r²SCAN molecular dynamics run on α-quartz SiO2(0001) with 9.7 geminal silanols per nm², recoil ejection of Si(OH)2 from the surface, one trajectory at 0 K in a 1.44 nm² cell, Si(OH)2 recoiling as a unit along the outward normal with 17.04 eV, with 2 Si-O bonds to the surface and Si 1.00 Å under the highest atom, departing fragment: kicked atoms with clinging ligands, less any broken away (remark: may be off, as the trajectory didn't conserve energy well) finished: E⊥ of the departing fragment at 7.45 fs = 14.31 eV, E⊥ of the departing fragment at 16.48 fs = 9.35 eV, E⊥ of the departing fragment at 26.6 fs = 5.03 eV, E⊥ of the departing fragment at 42.45 fs = 1.42 eV, E⊥ of the departing fragment at 72.28 fs = 0.44 eV, E⊥ of the departing fragment at 119.58 fs = 0.18 eV